Calculated properties

3R-WS$_2$, +1.5% [1$\bar{1}$00]/[11$\bar{2}$0] shear strain by HSE06+D3 -> average nearest-neighbour interatomic distance 2.385 angstrom, shortest bond length from W to its first coordination sphere 2.385 angstrom, longest W bond length in the first coordination shell 2.397 angstrom
Ti3Al [P63/mmc], +5.4% shear strain between [1-100] and [0001] by r2SCAN -> average nearest-neighbour interatomic distance 2.779 angstrom, shortest bond length from Ti to its first coordination sphere 2.767 angstrom, longest Ti bond length in the first coordination shell 2.987 angstrom
Cu$_3$Co$_2$Mo$_3$ [#155], at the lattice parameters of Mo$_3$Rh$_2$Cu$_3$ by r2SCAN -> average nearest-neighbour interatomic distance 2.513 angstrom, mean distance between the cobalt site and the 12 closest atoms 2.736 angstrom
AlMg [#12], at the lattice parameters of MgGa by r2SCAN -> average nearest-neighbour interatomic distance 2.836 angstrom, mean distance between the aluminum site and the 11 closest atoms 2.943 angstrom